{"compound": "amorphous SiO2 with 4.1 OH per nm²", "system": "I atom (bonded to Ti; accepting an H bond from O; one of 2 alike) of intact adsorbed TiI4, coverage 0.69 per nm²", "method": "r²SCAN on r²SCAN+rVV10 geometries", "remark": "one small patch, and a learned potential made the glass; the surface is metastable, as it has a lower form", "Q_Bader of I (ground state) [e]": -0.46, "I Bader charge (core-hole state, incl. hole charge) [e]": 0.11, "increase in the adsorbate's Bader electron population with the core hole (an overestimate of the charge transfer)": 0.11, "highest minus lowest initial-state I 3d5/2 core-level shift (CLS) among like atoms [eV]": 0.08}
{"compound": "H–Si(100)(2×1) with one Si–H bond per dimer atom", "system": "I atom (in HfI3; bonded to Hf; one of 3 alike) of the adsorbed product of the step Si-H* + HfI4 → Si-HfI3* + HI, 0.85 nm⁻² coverage", "method": "r²SCAN on r²SCAN+rVV10 geometries", "remark": "the product may have lower forms", "Q_Bader of I (ground state) [e]": -0.48, "I Bader charge (core-hole state, incl. hole charge) [e]": 0.14, "increase in the adsorbate's Bader electron population with the core hole (an overestimate of the charge transfer)": 0.27, "highest minus lowest initial-state I 3d5/2 core-level shift (CLS) among like atoms [eV]": 0.11}
{"compound": "hydroxylated alpha-phase Al₂O₃ (0001) with 15.3 × 10¹⁴ bridging OH groups per cm²", "system": "I atom (in H2ISi; bonded to Si; accepting an H bond from O) of the adsorbed product of the step O-H* + SiH2I2 → O-SiH2I* + HI, 0.73 nm⁻² coverage", "method": "r²SCAN on r²SCAN+rVV10 geometries", "remark": "the product may have lower forms", "Q_Bader of I (ground state) [e]": -0.63, "I Bader charge (core-hole state, incl. hole charge) [e]": 0.10, "increase in the adsorbate's Bader electron population with the core hole (an overestimate of the charge transfer)": 0.16}